Within r2SCAN on rescaled RPBE geometries, I trapped at a vacancy in nickel in Fm-3m, cubic (FM) (remark: not checked against measurements; the lowest interstitial has a host atom off its site, which may take a high barrier to reach; in the undisturbed crystal it would dissolve less, bind to vacancies more strongly and perhaps move faster; the small cell strains the interstitial, raising its energy; this functional tends to overestimate metals' moments) is found to have a log₁₀(N_vac/N_host) for a trapped I fraction of 0.5 at T = 100 °C of -83.2, a log₁₀(N_vac/N_host) for a trapped I fraction of 0.5 at T = 400 °C of -45.5 and a log₁₀(N_vac/N_host) for a trapped I fraction of 0.5 at T = 800 °C of -28.0.
I trapped at a vacancy of Ru in ruthenium monosilicide in Pm-3m, cubic was studied in r2SCAN+rVV10 on rescaled r2SCAN geometries (remark: not checked against measurements; the small cell strains the interstitial, raising its energy), where its log₁₀(N_vac/N_host) for a trapped I fraction of 0.5 at T = 100 °C equals -67.3, its log₁₀(N_vac/N_host) for a trapped I fraction of 0.5 at T = 400 °C equals -37.0 and its log₁₀(N_vac/N_host) for a trapped I fraction of 0.5 at T = 800 °C equals -22.9.
Within r²SCAN, I trapped at a vacancy of Si in IrSi in Pnma (remark: not checked against measurements; the lowest interstitial has a host atom off its site, which may take a high barrier to reach; the small cell strains the interstitial, raising its energy) is found to have a log₁₀(N_vac/N_host) for a trapped I fraction of 0.5 at T = 100 °C of -70.9, a log₁₀(N_vac/N_host) for a trapped I fraction of 0.5 at T = 400 °C of -39.1 and a log₁₀(N_vac/N_host) for a trapped I fraction of 0.5 at T = 800 °C of -24.4.
I trapped at a vacancy of N in AlN2Ti in I4_1/amd, tetragonal was studied in r²SCAN (remark: not checked against measurements; the small cell strains the interstitial, raising its energy; the small cell strains the trapped impurity, raising its energy), where its log₁₀(N_vac/N_host) for a trapped I fraction of 0.5 at T = 100 °C equals -79.2, its log₁₀(N_vac/N_host) for a trapped I fraction of 0.5 at T = 400 °C equals -43.7 and its log₁₀(N_vac/N_host) for a trapped I fraction of 0.5 at T = 800 °C equals -27.3.